DFT-PBEsol predicts that MgZnPt6 [Fm-3m] (-0.8% biaxial strain in the (111) plane) has a volume of 15 A^3/atom.